DFT results

Crystal  Space group  Theory  Result  experiment
Ta4WMoC6  P3m1  GGA-PBEsol  formation energy per atom -0.4 eV/atom  -
Ti2NbCN2  P3m1, no. 156  GGA-PBEsol  mass per unit volume 6.386 g/cm³; nearest-neighbor distance averaged over all atoms 2.126 Å; lattice constant a 3.036 Å; unit cell dimension c 7.447 Å; ⟨dNN⟩ (Nb site, 6-fold coordination) 2.193 Å  -
NiAgCu2  P2, no. 3  LDA  density of electronic states g(E) within roughly 0.2 eV on either side of the Fermi level 0.500 states/eV per atom  -
VO2 (vanadium dioxide)  I41/amd, no. 141  GGA-PBE  mass per unit volume 4.175 g/cm³; nearest-neighbor distance averaged over all atoms 1.924 Å; lattice constant a 3.767 Å; unit cell dimension c 9.297 Å; shortest V–X distance (X any atom) 1.924 Å  VO2 (monoclinic, P21/c): density = 4.65 g/cm³ (X-ray density)